Calculated properties

LaBiO₂IBr (space group Imm2, no. 44) by LDA (remark: doubtful: it includes the strain energy of another functional's geometry) -> enthalpy of mixing ΔH_mix from the P4mm end members LaBiO₂I₂ and LaBiO₂Br₂ 10.86 meV/atom